DFT results

| crystal | symmetry | case | theory | remark | result |
|---|---|---|---|---|---|
| GeHf3O8 | P-4m2, no. 115 | neutral hafnium vacancy defect (VHf) (site 1 of 2), 24-atom cell, from the pure elements | MACE-MPA-0 (machine-learned potential) | - | E_f 17.08 eV |
| Zr4HfN5 | R-3m, no. 166 | - | GGA-PBE | - | DOS within ~0.4 eV of E_F 0.324 states/eV per atom |
| cubic Mg2Ge (111) surface | - | 11.0 Å film | r²SCAN | - | ionization energy 3.35 eV |
| LaNiSi | I41md | (110) surface, 7.4 Å film | PET-OMAD-S (machine-learned potential) | - | surface formation energy 0.99 J m-2 |
| rock-salt CdS (001) surface | Fm-3m, no. 225 | 8.1 Å film | GGA-PBEsol | - | surface formation energy 0.40 J m-2 |
| GaAuLi2 (110) surface | F-43m, no. 216 | 6.5 Å film | PBE+rVV10L | doubtful: it includes the strain energy of another functional's geometry | surface formation energy 1.02 J m-2 |
| PdPtW (100) surface | Imm2, no. 44 | 5.5 Å film | r²SCAN | doubtful: it includes the strain energy of another functional's geometry | surface formation energy 2.25 J m-2 |
| Sn2MgGe3O6 | Pmm2, no. 25 | - | rVV10 | doubtful: the cell and its end members may not have kept one structure | MgSn5O6–MgGe5O6 mixing energy (Pmm2 endmembers as reference) 12.19 meV atom⁻¹ |